Computed values

crystal  system  method  remark  relative energy with respect to the wurtzite phase [meV per formula unit]
rocksalt Al0.75Sc0.25N co-doped with 8.33% Be on the cation sublattice and 8.33% O on the anion sublattice  stress-free, one quasi-random Al32Sc12Be4N44O4 cell  DFT (LDA)  the same calculation in r2SCAN+rVV10 missed its lab check  64.1
strontium and silicon co-doped AlN, hexagonal BN-like polymorph with planarity enforced, 8.33% and 8.33% of cation sites respectively  stress-free, one quasi-random Al40Sr4Si4N48 cell  DFT-PBEsol  not checked against measurements  267.1
zinc blende AlN with Ga on 16.7% of the cation sites and Y on 16.7% of the cation sites  stress-free, one quasi-random Al32Ga8Y8N48 cell  HSE06 on r2SCAN+rVV10 geometries  not checked against measurements  57.4
ZB GaN containing 12.5% beryllium and 12.5% hafnium (cation basis)  stress-free, one quasi-random Ga36Be6Hf6N48 cell  r2SCAN+rVV10  not checked against measurements  5.5